Compound  Symmetry  System  Theory  Remark  Result
NiPt$_4$Co$_4$  I4/mmm, No. 139  -  SevenNet-0 (machine-learned potential)  -  elastic constant C44 98.95 GPa; Poisson's ratio (Hill average) 0.360; longitudinal speed of sound in a polycrystal 4.566 km/s; transverse speed of sound in a polycrystal 2.134 km/s; elastic Debye temperature 303.4 K
tungsten triselenide (WSe$_3$)  P$\bar{4}$2$_1$m, No. 113  -  SevenNet-0 (machine-learned potential)  doubtful: it includes the strain energy of another functional's geometry  formation energy 0.2 eV/atom
Al$_2$CoIr$_2$FeTi$_2$  P$\bar{4}$m2, No. 115  -  PBEsol+DMFT  -  largest lasting moment of a d shell in the paramagnet 0.594 μB; largest instantaneous moment of a d shell 1.657 μB; mass enhancement of the quasiparticles 1.839
H6SeSBr2  R3m  +1% biaxial strain in the (0001) plane, other dimensions held  HSE06+BSE  -  binding energy of the lowest direct exciton 0.778 eV; energy of the lowest bright exciton 4.807 eV; refractive index at 589 nm with excitons 2.236